Calculated properties

1. (10-10)-oriented La3In2Ge surface in P-3m1, 9.3 Å film: r²SCAN average distance from each atom to its closest neighbor 3.142 Å, film thickness measured between the outermost atomic centers 7.710 Å, shortest interatomic distance 3.064 Å